Computed values

PET-OMat-S (machine-learned potential) run on MgNi3S4 [P-43m], +4.5% shear strain between [001] and [110] finished: ΔE vs. the undeformed cell = 1.406 meV/atom, τ = 0.610 GPa
rigid-ion Morse (force field) run on ordered Mg0.5Zn0.5O [I4_1/amd], -2.4% uniaxial strain along [001], other dimensions held finished: ΔE vs. the undeformed cell = 5.892 meV/atom, uniaxial stress (+ tensile, − compressive) = -8.990 GPa
MACE-MPA-0 (machine-learned potential) run on TiAgF6 [P-1], +1.5% biaxial strain in the (001) plane finished: ΔE vs. the undeformed cell = 0.395 meV/atom, average in-plane stress (tensile positive) = 0.241 GPa
GGA-PBEsol run on CdZn2HgSeTe3 [Cm], -1% biaxial strain in the (001) plane finished: ΔE vs. the undeformed cell = 0.970 meV/atom, average in-plane stress (tensile positive) = -0.532 GPa
PET-MAD-S 1.6+D3(BJ) (machine-learned potential) run on ordered Al0.25Ga0.75P [P3m1], +1.8% shear strain between [0001] and [1-100] finished: ΔE vs. the undeformed cell = 0.878 meV/atom, τ = 0.757 GPa
GGA-PBEsol run on HfSn3O8 [P-4m2], -1.5% uniaxial strain along [001] finished: ΔE vs. the undeformed cell = 1.290 meV/atom, uniaxial stress (+ tensile, − compressive) = -1.986 GPa
r2SCAN+D3(BJ) run on MgLa2TiO6 [C2/m], +2.4% uniaxial strain along [001] finished: ΔE vs. the undeformed cell = 5.951 meV/atom, uniaxial stress (+ tensile, − compressive) = 6.646 GPa
GGA-PBEsol run on SnSi6C [Pm], -0.75% biaxial strain in the (100) plane finished: ΔE vs. the undeformed cell = 1.476 meV/atom, average in-plane stress (tensile positive) = -1.742 GPa
r2SCAN meta-GGA run on MgZn2SeTe2 [P3m1], +3.6% uniaxial strain along [0001] finished: ΔE vs. the undeformed cell = 8.543 meV/atom, uniaxial stress (+ tensile, − compressive) = 2.760 GPa
PET-OMat-S (machine-learned potential) run on wurtzite ZnTe [P6_3mc], +1.5% uniaxial strain along [11-20] finished: ΔE vs. the undeformed cell = 1.117 meV/atom, uniaxial stress (+ tensile, − compressive) = 0.799 GPa
MACE-MPA-0+D3(BJ) (machine-learned potential) run on CsI2 [C2/m], +4.5% shear strain between [010] and [100] finished: ΔE vs. the undeformed cell = 0.649 meV/atom, τ = 0.086 GPa
PET-OMat-S+D3(BJ) (machine-learned potential) run on rocksaline MgMoN2, +1.6% uniaxial strain along [11-20] finished: ΔE vs. the undeformed cell = 3.744 meV/atom, uniaxial stress (+ tensile, − compressive) = 7.949 GPa